Task: estimate the transition-state theory on rev-vdW-DF2//r²SCAN+rVV10 result for the reaction MoO2Cl2 → MoO2Cl* + Cl* at a full inhibitor layer of trimethoxy(propyl)silane (bound by Si(nPr)(OMe)3 → SiC5H13O2* + CH2O* + ½ H2; 2.0 per nm²), less one molecule per cell, on W(110) (clean surface) (10 Pa gas pressure, 1.48 nm² cell) (remark: not checked against measurements; a higher saddle may lie on the way; from a constrained structure, not a true saddle; the reference layer relaxed to a lower form; with estimated vibrations).
Answer: log10 of the reverse rate constant in s⁻¹ (400 °C) 10.2 and log10 of the reaction probability per collision (400 °C) 0.0

Task: estimate the LAK + Boltzmann transport with a constant mean free path result for Lu5Ir2 in C2/c (relaxed using the r2SCAN functional, b the shortest axis and a the longest) (remark: the same calculation in r2SCAN missed its lab check).
Answer: ordinary weak-field Hall coefficient at 295 K (negative if electron-like) (averaged over directions) -6.73 ×10⁻¹⁰ m³/C

Q: What does rev-vdW-DF2 give for the band of the N-C stretch of CH3 bonded to N (mixed with the N-C stretch of CH2 bonded to C and N; skeletal bend at Hf bonded to five N; the higher in wavenumber of 2 such; one mode per cell) at the reacting site after the step N-H* + Hf(NEtMe)4 → N-Hf(NEtMe)3* + HNEtMe on (101)-oriented alpha-cristobalite SiO2 with 4.9 surface NH2 sites per nm² (1.6 nm² supercell) (remark: not checked against measurements; one of several forms of this termination; the product may have lower forms)?
A: The infrared intensity (per cell, field normal to the surface) is 4.9 km/mol.

Q: What does r2SCAN give for C on Si's site next to Hf on Si's site in beta-Si3N4 in P63/m (charge 0, C1 but nearly Cs symmetry, local vibrational mode: the 2nd highest of 2) (remark: may lie within the host's longitudinal optical band)?
A: The harmonic wavenumber is 1181 cm-1 and the harmonic wavenumber (¹³C in place of ¹²C at the defect's C) is 1158 cm-1.

Task: estimate the DD-r²SCAN result for N_O–V_Ga in β-Ga2O3 in C2/m (ground-state configuration in each charge state) (remark: the supercell may bias an open shell's anisotropy; not checked against measurements).
Answer: slope of the formation energy with tensile biaxial strain in the (001) plane (charge +3, Fermi level at the valence band top) 119 meV/% and slope of the formation energy with tensile strain under uniaxial stress along [100] (charge +3, Fermi level at the valence band top) -4 meV/%

Q: What does RPBE//rev-vdW-DF2 give for the reaction AlH3F* → AlH2F* + H* on Ru(0001)?
A: The activation barrier from the adsorbed reactant is 0.10 eV.

Task: estimate the r²SCAN+rVV10 with HSE06 band edges result for interstitial Na in zinc-blende InSb in F-43m (in the growth that favours it most, with chemical potentials relative to the elements of -0.75 eV for Na) (remark: an unsure finite-size correction; a lower state may be missing; not checked against measurements).
Answer: formation energy with Fermi level at valence band top (charge +1) -0.12 eV and formation energy with Fermi level in mid gap 0.06 eV

Task: estimate the HSE06 on r²SCAN geometries result for a Ga atom (bonded to 4 O; 3.42 Å from the defect) at an O vacancy holding two H (charge +2; as one H on metal and a hydroxyl; the missing O was bonded to 3 Ga; nearest metals Ga at 1.8 Å, Ga at 1.9 Å, Ga at 2.2 Å, Ga at 3.4 Å and Ga at 3.7 Å) in amorphous ternary oxide containing gallium and zinc in a mole ratio of 5 to 1 (remark: such values missed their lab check; a learned potential made the glass).
Answer: quadrupole coupling C_Q of ⁷¹Ga 26.7 MHz

Task: estimate the r2SCAN result for an In atom (bonded to 6 O; to 5 O without the defect; 2.04 Å from the defect) at an O vacancy holding one H (charge +1; as H on metal; the missing O was bonded to 3 In and 1 Zn; nearest metals In at 2.0 Å, In at 2.3 Å, In at 2.5 Å, Zn at 2.6 Å and Zn at 2.6 Å) in amorphous In-Zn oxide (In:Zn = 1:1) (remark: such values missed their lab check, which had only other elements; a learned potential made the glass).
Answer: quadrupole coupling C_Q of ¹¹⁵In -154 MHz and field-gradient asymmetry η 0.83

Task: estimate the rev-vdW-DF2 result for the band of the Al-N stretch of NH2 bonded to Al and Mo (mixed with the rock of NH2 bonded to Al and Mo; wag of NH2 bonded to Al; one mode per cell) at the reacting site after the step N-H* + MoO2Cl2 → N-MoO2Cl* + HCl on AlN(10-10), with one NH2 on each top Al and one H on each top N (0.9 nm² cell) (remark: the product may have lower forms).
Answer: harmonic wavenumber 647 cm-1

Q: What does r²SCAN+rVV10 give for one Kr atom in hydrogenated amorphous silicon nitride (SiN:H) with 20% H (modelled as Si44N62H26) (at one cell's lowest site, centred 2.19 Å from the nearest atom of the undisturbed glass, closest contact Kr to H 2.49 Å, at rest) (remark: the glass is a bond-switching model)?
A: The harmonic wavenumber of the guest with the glass held still (highest mode) is 130 cm-1, the harmonic wavenumber of the guest with the glass held still (2nd highest mode) is 100 cm-1 and the harmonic wavenumber of the guest with the glass held still (3rd highest mode) is 60 cm-1.

Task: estimate the rev-vdW-DF2 result for W(CO)6 adsorbed on bare Co(0001) (coverage 1.19 per nm², reacted: split into WC5O5 (on Co) and CO (on Co), 1 W-C bond opened) (remark: the same calculation in r2SCAN+rVV10 missed its lab check; other products may be lower).
Answer: reactive adsorption energy from the gas (negative if exothermic) -2.81 eV

Task: estimate the r²SCAN+rVV10//rev-vdW-DF2 result for the Si-terminated MoSi2(10-11) slab (hexagonal bulk structure) with SiF3CH3 adsorbed (remark: the same calculation in rev-vdW-DF2 missed its lab check).
Answer: adsorption energy (negative if bound) -0.34 eV and formation energy (against CH4(g), SiH4(g), HF(g) and H2(g)) -4.46 eV

Q: What does r²SCAN+rVV10 + harmonic transition-state theory on rescaled r²SCAN geometries and vibrations give for diffusion of interstitial N in NiAl in Pm-3m (NH3 and H2 partial pressures of 1 bar each, dilute-solution approximation, compound formation neglected) (remark: not checked against measurements)?
A: The log10 of the permeability in atoms/(m s) (100 °C) is -10.9, the log10 of the permeability in atoms/(m s) (400 °C) is 4.6 and the log10 of the permeability in atoms/(m s) (800 °C) is 12.0.

Task: estimate the ωB97M-V//ωB97X-D3(BJ) result for gaseous Rh(dmae) (name: (2-dimethylaminoethoxo)rhodium) (remark: a ground state's spin is unsure; spin-contaminated).
Answer: ground-state spin multiplicity 1

Task: estimate the HSE06 on r²SCAN geometries result for an O atom (bonded to 2 In, 1 Ga and 1 Zn; to 1 In, 1 Ga and 1 Zn without the defect; 3.54 Å from the defect) at an O vacancy (charge +2; the missing O was bonded to 2 In and 1 Zn; nearest metals Zn at 2.0 Å, In at 2.3 Å, In at 2.6 Å, Ga at 3.2 Å and Zn at 3.3 Å) in a-In–Ga–Zn–O with cation ratio In:Ga:Zn = 3:1:2 (remark: such values missed their lab check; a learned potential made the glass; the sign means little, as η is near 1).
Answer: quadrupole coupling C_Q of ¹⁷O 2.36 MHz

Task: estimate the HSE06 on r²SCAN geometries result for Ge on N's site at the extrinsic stacking fault on (0001) in GaN in P63mc (charge -1) (remark: not checked against measurements).
Answer: segregation energy (on the site nearest the fault plane, negative if bound, from the side of the polar fault on which the guest's energy is lower) -0.043 eV and segregation energy (on the lowest site near the fault, negative if bound, from the side of the polar fault on which the guest's energy is lower) -0.070 eV

Task: estimate the transition-state theory on PBE0-D3(BJ) result for the gas-phase reaction WO2(OiPr)2 → WO2(OH)(OiPr) + propene (remark: not checked against measurements).
Answer: log10 of the high-pressure rate constant in s⁻¹ (200 °C) -9.3, log10 of the high-pressure rate constant in s⁻¹ (300 °C) -5.2 and log10 of the high-pressure rate constant in s⁻¹ (400 °C) -2.3

Q: What does HSE06 on r²SCAN geometries give for an H atom (of a hydroxyl; nearest O at 1.012 and 1.53 Å; its O has Zn at 1.98 Å (which has 4 O), In at 2.17 Å (4 O), In at 2.21 Å (6 O)) at interstitial H (charge -1; as a hydroxyl; nearest metals Zn at 2.4 Å, Ga at 2.5 Å, In at 2.7 Å, In at 2.7 Å and In at 2.7 Å) in a-In–Ga–Zn–O with cation ratio In:Ga:Zn = 2:1:3 (remark: such values missed their lab check, which had only other elements; a learned potential made the glass; metals trap two of the electrons, and in HSE06 such forms are almost never as stable as charge +1; includes a lasting rearrangement of the glass)?
A: The quadrupole coupling C_Q of ²H is 0.162 MHz and the field-gradient asymmetry η is 0.04.

Q: What does HSE06 on r²SCAN geometries give for an O vacancy holding one H (charge 0; as H on metal; the missing O was bonded to 1 In, 1 Ga and 1 Zn; nearest metals Zn at 1.9 Å, In at 2.3 Å, Ga at 3.2 Å, In at 3.7 Å and In at 3.8 Å) in amorphous InGaZnO4 with a low mass density of 5.24 g cm⁻³ (remark: not checked against measurements; a learned potential made the glass; it may ionize in a larger cell; this form is never the stable one in HSE06)?
A: The standard deviation of the whole ESR pattern from In, Ga and H hyperfine splittings is 379.9 mT, the standard deviation of the whole ESR pattern from In, Ga and H hyperfine splittings (without the nucleus that adds most) is 114.4 mT and the participation ratio of the spin (as a share of a cell of about 170 atoms) is 0.082.

Q: What does HSE06 on r²SCAN geometries give for a Zn atom (bonded to 5 O; 1.97 Å from the defect) at an O vacancy holding one H (charge +1; as H on metal; the missing O was bonded to 1 In and 3 Zn; nearest metals In at 1.9 Å, Zn at 2.0 Å, Zn at 2.0 Å, Zn at 2.3 Å and Zn at 3.4 Å) in amorphous ternary oxide containing indium and zinc in a mole ratio of 1 to 3 (remark: such values missed their lab check; a learned potential made the glass; includes a lasting rearrangement of the glass)?
A: The quadrupole coupling C_Q of ⁶⁷Zn is 16.2 MHz.

Q: What does ωB97M-V//r²SCAN+rVV10 give for the etch reaction LaF3(s) + iPrOH(g) → LaF2(OiPr)(g) + HF(g) of solid LaF3 in P-3c1 (remark: only r2SCAN+rVV10 has a lab check's verdict)?
A: The overall reaction energy per atom removed is 5.36 eV.

Q: What does r²SCAN+rVV10 give for the reaction Ni* + 2 F* + CH4(g) → Ni vacancy + NiF(CH3)(g) + HF(g) at a top Ni atom (originally bonded to 5 F) on NiF2(110) facet (surface unit cell of 1.20 nm²) (remark: this method missed its lab check on which materials etch)?
A: The overall reaction energy per atom removed is 6.93 eV.

Q: What does HISS give for Se_O in α-Al2O3 (total spin moment of 0 μB in the +4 charge state and 1 μB in the +3 charge state) (remark: it has rearranged away from the named sites; one charge is never the lowest (negative U); an unsure charge correction; such values missed their lab check)?
A: The emission width at 0 K (electron capture at charge +4) is 0.70 eV and the emission width at 0 K (hole capture at charge +3) is 0.78 eV.